First-principles data

| formula | case | theory | remark | result |
|---|---|---|---|---|
| α-cristobalite SiO$_2$(101) with a surface Si-H density of 4.9 nm⁻² | reaction Si-H* + aniline → Si-NHPh* + H2, 1.63 nm² periodic slab model | HSE06-D3(BJ)//r²SCAN+rVV10 | r2SCAN+rVV10 missed its lab check on barriers | surface reaction barrier starting from the adsorbed state 1.94 eV; E$_{TS}$ relative to the separated reactants 1.39 eV |
| otherwise adsorbate-free Si(001)-2×1 at −1.5% in-plane strain | reaction SiH2Cl* → SiH2* + Cl* (decomposition of an adsorbed fragment; the group's Cl moves to a surface Si atom that is three or more bonds from its site, and its Si atom bonds to a surface Si atom that is two bonds from its site) at the two atoms of one dimer (Si-SiH2Cl and Si-Cl), 2.29 nm² simulation cell | rev-vdW-DF2//r²SCAN+rVV10 | r2SCAN+rVV10 missed its lab check on barriers; a state with two lone dangling bonds may have a lower, spin-polarized form | forward activation energy 0.51 eV; activation energy of the reverse reaction 0.82 eV |
| clean α-Al$_2$O$_3$(0001) surface | ligand transfer O* + MoF6 → O-MoF5* + F*, which hands F to a top Al atom (originally bonded to 3 O), in-plane supercell area: 1.37 nm2 | HSE06-D3(BJ)//r²SCAN+rVV10 | not checked against measurements | E(TS) − E(adsorbed state) 0.02 eV; transition state energy with respect to the separated reactants -2.19 eV; overall barrier (largest rise from any state to a later one) 0.02 eV |
| amorphous InGaZnO4 with 6.9 OH per nm² | reaction C4H9S* → C4H8 + S* + H* at a full inhibitor layer of butanethiol (bound by BuSH + OH* → C4H9S* + H2O; 5.2 per nm²), 1.16 nm² cell | HSE06-D3(BJ)//r²SCAN+rVV10 | r2SCAN+rVV10 missed its lab check on layers' densities and losses; one patch of a glass that a learned potential made; other bonds change too; the slab has a lower form | barrier height 2.25 eV; reaction energy before product desorption 0.42 eV; ΔE$_{rxn}$ (separated products) 0.81 eV; E$_{des}$ of the gaseous product 0.39 eV |